{"formula": "rhombohedral Mo3Co3Al2", "sg": "R32", "xc": "DFT-PBEsol", "lowest optical phonon at the zone centre (negative if imaginary) [cm⁻¹]": 77.10}